Calculated properties

Q: What does DFT (r2SCAN) give for Pd$_6$Ba$_9$O$_2$ (#148)?
A: The rigidity modulus is 12 GPa and the Young's modulus is 31 GPa.

Q: What does DFT (r2SCAN) give for Al$_8$Ge (#139)?
A: The rigidity modulus is 31 GPa and the Young's modulus is 84 GPa.

Task: estimate the DFT (r2SCAN) result for Ta$_2$Ge$_2$C (#194).
Answer: rigidity modulus 73 GPa and Young's modulus 192 GPa

Task: estimate the DFT (r2SCAN) result for Bi$_{14}$Au$_{14}$Ba$_{13}$ (#147).
Answer: rigidity modulus 21 GPa and Young's modulus 54 GPa

Q: What does DFT (r2SCAN) give for Au$_2$BaO$_4$ (#88)?
A: The rigidity modulus is 34 GPa and the Young's modulus is 92 GPa.

Task: estimate the DFT (r2SCAN) result for AlGaRu (#107).
Answer: rigidity modulus 127 GPa and Young's modulus 310 GPa

Q: What does DFT (r2SCAN) give for TaTi$_5$ZrGdBa$_8$O$_{24}$ (#8)?
A: The rigidity modulus is 72 GPa and the Young's modulus is 181 GPa.

Q: What does r2SCAN+rVV10 give for LiBN (#71)?
A: The rigidity modulus is 52 GPa and the Young's modulus is 135 GPa.

Q: What does DFT (r2SCAN) give for TiScN$_2$ (#166)?
A: The rigidity modulus is 193 GPa and the Young's modulus is 462 GPa.

Q: What does r2SCAN+rVV10 give for NaAc3GeTe3 (I4132)?
A: The rigidity modulus is 25 GPa and the Young's modulus is 63 GPa.

Task: estimate the r2SCAN+rVV10 result for thallium antimony telluride (#166).
Answer: rigidity modulus 22 GPa and Young's modulus 54 GPa

Task: estimate the DFT (r2SCAN) result for Ru$_2$HfSi$_2$ (#139).
Answer: rigidity modulus 89 GPa and Young's modulus 234 GPa